First-principles data

formula & system & method & remark & ΔE$_{seg}$ from a substitutional site in bulk CuAl$_2$ (negative = attractive) [eV] \\
\hline
θ-CuAl$_2$ with Si substituted on Al sites at the (101)[010] symmetric tilt grain boundary & Al-site substitution, d = 2.4 Å from the GB plane, GB area per solute 0.92 nm² & r²SCAN & not checked against measurements; a lower structure of the clean boundary exists & -0.02 \\